Calculated properties

We ran the RPA on a second structure type (on r2SCAN's orbitals) on rocksalt PbS and found that its RPA relative energy of the zinc-blende phase is 316 meV atom⁻¹. We ran the RPA on a second structure type (on r2SCAN's orbitals) on rocksalt LaSb and found that its RPA relative energy of the zinc-blende phase is 654 meV atom⁻¹ and its absolute value of the energy difference with respect to the sphalerite-type structure in the random-phase approximation is 654 meV atom⁻¹.